Calculated properties

PBEsol run on O adatom on bare GaAs(110) (remark: the same calculation in r2SCAN+rVV10 missed its lab check on barriers; the saddle lies beneath the surface) finished: adatom migration barrier for hopping in the most favorable direction = 1.722 eV, hopping diffusion barrier along the second easiest direction = 1.775 eV
r2SCAN with HSE06 band edges run on alpha-Al2O3, phosphorus interstitial (P(i)), in the growth that favours it most, with chemical potentials relative to the elements of 0 eV for P (remark: a lower state may be missing; the guest may have taken a host atom's site; not checked against measurements) finished: charge-state -3 formation energy (EF at the VB maximum) = 28.58 eV